First-principles data

Calculations on one CO molecule in amorphous-phase GeSe2 (at one cell's lowest site, centred 3.41 Å from the nearest atom of the undisturbed glass, closest contact C to Se 3.16 Å) with PBE0-D3(BJ) on r2SCAN+rVV10 geometries (remark: not checked against measurements; a learned potential made the glass) yield an incorporation energy relative to the isolated gas species (negative if bound) of -0.34 eV.
With r2SCAN meta-GGA, we obtain for an extra Y atom in amorphous Ni55W45 (relaxed from the largest voids, mean over sites) (remark: not checked against measurements; a learned potential made the glass) a solution energy relative to bulk Y of 0.80 eV.
Calculations on the Ge_Si defect in IrSi in Pnma, orthorhombic (rich limits set by the pure elements or spontaneous vacancies, ignoring other compounds) with RPBE on r2SCAN geometries (remark: not checked against measurements) yield a solution energy of Ge under Ir-rich conditions, relative to bulk Ge of -0.54 eV and a solution energy of Ge under Si-rich conditions, relative to bulk Ge of 0.78 eV.
With PBEsol on rescaled r2SCAN geometries, we obtain for Br bound to the Hf vacancy in HfN in Fm-3m, cubic (Br next to 6 N and 4 Hf, including the vacancy's formation, Br taken from HBr with release of H2, removed Hf referred to the pure element) (remark: not checked against measurements) a solution energy without ZPE correction of 7.42 eV and a solution energy including r2SCAN zero-point energy of 7.43 eV.
With PBE0-D3(BJ) on r2SCAN+rVV10 geometries, we obtain for one Kr atom in amorphous-phase Al2SiO5 (at one cell's lowest site, centred 2.55 Å from the nearest atom of the undisturbed glass, closest contact Kr to O 2.78 Å) (remark: not checked against measurements; a learned potential made the glass) an incorporation energy relative to the isolated gas species (negative if bound) of 0.37 eV.
With PBEsol on r2SCAN geometries, we obtain for the Re_i defect in Si2Zr in Cmcm, orthorhombic (remark: not checked against measurements) a solution energy of Re relative to bulk Re of 0.86 eV.
With r2SCAN+rVV10 on rescaled r2SCAN geometries, we obtain for the Cl_i defect in Hf in P63/mmc, hexagonal (most stable site, Cl next to 6 Hf, Cl taken from Cl2 gas) (remark: not checked against measurements) a solution energy without ZPE correction of -0.96 eV and a solution energy including r2SCAN zero-point energy of -0.91 eV.
With RPBE on r2SCAN geometries, we obtain for the Ru_Al defect in Al3Ni2 in P-3m1, trigonal (the lowest of the inequivalent sites) (remark: not checked against measurements) a heat of solution of ruthenium (references: bulk Ru and bulk Al) of 1.89 eV.
With PBEsol on r2SCAN geometries, we obtain for the Nb_Ru defect in RuSi in Pm-3m, cubic (remark: not checked against measurements; may not be converged with the cell's size) a heat of solution of niobium (references: bulk Nb and bulk Ru) of 1.36 eV.
With PBEsol on r2SCAN geometries, we obtain for the Ag_Ni defect in Ni3Si in Pm-3m, cubic (rich limits set by the pure elements or spontaneous vacancies, ignoring other compounds) (remark: not checked against measurements) a solution energy of Ag under Ni-rich conditions, relative to bulk Ag of 1.79 eV and a solution energy of Ag under Si-rich conditions, relative to bulk Ag of 1.08 eV.
Calculations on La_i in amorphous HfSiO4 (charge +3, Fermi level at mid-gap, mean over cells' lowest sites) with HSE06 on r2SCAN geometries (remark: not checked against measurements; a learned potential made the glass; the glass settled further in some cells) yield an insertion energy relative to an isolated La atom of -9.38 eV.
Calculations on an extra W atom in hydrogenated amorphous silicon carbonitride (SiCN:H) with 21% H (charge +2, Fermi level at mid-gap, mean over cells' lowest sites) with r2SCAN+rVV10 on r2SCAN geometries (remark: not checked against measurements; the glass is a bond-switching model; the guest binds to a flaw of the glass in some cells; the glass settled further in some cells) yield a solution energy relative to bulk W of 3.08 eV and an insertion energy relative to an isolated W atom of -5.27 eV.
Calculations on the Pd_C defect in C2SiTi3 in P63/mmc, hexagonal with optB86b-vdW on r2SCAN geometries (remark: not checked against measurements) yield a solution energy of Pd relative to bulk Pd and diamond of 5.14 eV.
Calculations on one Kr atom in amorphous-phase ZrSiO4 (at one cell's lowest site, centred 2.75 Å from the nearest atom of the undisturbed glass, closest contact Kr to O 2.93 Å) with rev-vdW-DF2 on r2SCAN+rVV10 geometries (remark: not checked against measurements; a learned potential made the glass) yield an incorporation energy relative to the isolated gas species (negative if bound) of 0.10 eV.
Calculations on the Co_Ir defect in IrO2 in P42/mnm, tetragonal with RPBE on r2SCAN geometries (remark: not checked against measurements) yield a heat of solution of cobalt (references: bulk Co and bulk Ir) of -0.56 eV.
Calculations on one Cl2 molecule in amorphous SiO2 of ordinary density, built by bond switching (at one cell's lowest site, centred 2.88 Å from the nearest atom of the undisturbed glass, closest contact Cl to O 3.10 Å) with PBE0-D3(BJ) on r2SCAN+rVV10 geometries (remark: not checked against measurements; the glass is a bond-switching model) yield an incorporation energy relative to the isolated gas species (negative if bound) of -0.46 eV.
Calculations on Cu on Si's site in NbSi2 in P6222 with RPBE on r2SCAN geometries (remark: not checked against measurements) yield a heat of solution of copper (references: bulk Cu and bulk Si) of 1.08 eV.
Calculations on Os on Nb's site in NbAl3 in I4/mmm with r2SCAN meta-GGA (remark: not checked against measurements) yield a heat of solution of osmium (references: bulk Os and bulk Nb) of 1.36 eV.
With PBEsol on r2SCAN geometries, we obtain for the Be_i defect in Zr in P63/mmc, hexagonal (remark: not checked against measurements) a solution energy of Be relative to bulk Be of 1.40 eV.
With PBEsol on r2SCAN geometries, we obtain for the Bi_W defect in NW in Pm-3m, cubic (rich limits set by the pure elements or spontaneous vacancies, ignoring other compounds) (remark: not checked against measurements) a solution energy of Bi under W-rich conditions, relative to bulk Bi of 6.33 eV and a solution energy of Bi under N-rich conditions, relative to bulk Bi of 5.24 eV.
Calculations on Cl trapped at a vacancy of Mo in MoP in P-6m2 (Cl next to 2 Mo and 6 P, including the vacancy's formation, Cl taken from Cl2 gas, removed Mo referred to the pure element) with RPBE on rescaled r2SCAN geometries (remark: not checked against measurements) yield a solution energy without ZPE correction of 5.25 eV and a solution energy including r2SCAN zero-point energy of 5.29 eV.
Calculations on the Ge_N defect in NV2 in P-31m, trigonal (the lowest of the inequivalent sites) with RPBE on r2SCAN geometries (remark: not checked against measurements) yield a heat of solution of germanium (references: bulk Ge, N2) of 5.69 eV.
With PBEsol on r2SCAN geometries, we obtain for the In_Si defect in Mo3Si in Pm-3n, cubic (remark: not checked against measurements) a heat of solution of indium (references: bulk In and bulk Si) of 2.25 eV.
With RPBE on r2SCAN geometries, we obtain for the Fe_Ti defect in Si3Ti5 in P63/mcm, hexagonal (the lowest of the inequivalent sites, rich limits set by the pure elements or spontaneous vacancies, ignoring other compounds) (remark: not checked against measurements) a solution energy of Fe under Ti-rich conditions, relative to bulk Fe of 0.71 eV and a solution energy of Fe under Si-rich conditions, relative to bulk Fe of -0.49 eV.
Calculations on the Y_Os defect in Os in P63/mmc, hexagonal with RPBE on r2SCAN geometries (remark: not checked against measurements) yield a solution energy of Y relative to bulk Y of 2.07 eV.
Calculations on the Si_N defect in NTa in P-62m, hexagonal with r2SCAN meta-GGA (remark: not checked against measurements; may not be converged with the cell's size) yield a heat of solution of silicon (references: bulk Si, N2) of 6.59 eV.
Calculations on an extra Co atom in amorphous Al3O3N (charge +3, Fermi level at mid-gap, mean over cells' lowest sites) with PBEsol on r2SCAN geometries (remark: not checked against measurements; a learned potential made the glass) yield a solution energy relative to bulk Co of 3.86 eV and an insertion energy relative to an isolated Co atom of -1.96 eV.
Calculations on interstitial C in ZrB2 in P6/mmm (most stable site, C next to 2 B, C taken from diamond) with r2SCAN+rVV10 on rescaled r2SCAN geometries (remark: not checked against measurements) yield a solution energy without ZPE correction of 4.55 eV.
Calculations on the Fe_Ta defect in B2Ta in P6/mmm, hexagonal with r2SCAN meta-GGA (remark: not checked against measurements; the ideal crystal is unstable in this method) yield a heat of solution of iron (references: bulk Fe and bulk Ta) of 1.53 eV.
Calculations on the S_i defect in SiTi in Pnma, orthorhombic (most stable site, S next to 4 Ti and 4 Si, S taken from S2 gas) with PBEsol on rescaled r2SCAN geometries (remark: not checked against measurements) yield a solution energy without ZPE correction of 1.77 eV and a solution energy including r2SCAN zero-point energy of 1.81 eV.
With DD-PBE0 on r2SCAN geometries, we obtain for Ir_i in amorphous TiO2 (charge +3, Fermi level at mid-gap, mean over cells' lowest sites) (remark: not checked against measurements; a learned potential made the glass) an insertion energy relative to an isolated Ir atom of -6.77 eV.
Calculations on Ir on Al's site in Ta2AlC in P63/mmc with RPBE on r2SCAN geometries (remark: not checked against measurements) yield a heat of solution of iridium (references: bulk Ir and bulk Al) of 0.20 eV.